DFT results

DD-PBE0 on r2SCAN geometries gives an extra Ir atom in amorphous HfO2 (charge +2, Fermi level at mid-gap, mean over cells' lowest sites) (remark: not checked against measurements; a learned potential made the glass; the glass settled further in some cells) a solution energy (against a free Ir atom) of -3.39 eV.